Simulation summary

At the DFT (PBEsol) level, a neutral Cr vacancy (site 1 of 2) in Cr2MoVO6 (space group R3) (40-atom cell) shows a density of states within about 0.4 eV of the Fermi level of 0.343 states/eV per atom, a spin polarisation near the Fermi level of -66.97 %, a net spin moment of the cell of 4.001 μB and a largest spin moment on one atom of 2.171 μB.
At the r2SCAN+SOC level, the (10-10) surface of MgIr2 (space group P63/mmc) (8.9 Å film) (remark: doubtful: it includes the strain energy of another functional's geometry) shows a surface energy of 1.96 J/m².
According to DFT (PBEsol), the neutral K vacancy (16-fold site) in K7TaAs4 (space group Pmn21, #31) (24-atom simulation cell) has a net spin moment of the cell of 1 μB and a largest spin moment on one atom of 0.151 μB.
At the PET-OMAD-S (machine-learned potential) level, PtAg8 (space group I4/mmm) shows a formation energy of 0.00 eV per atom.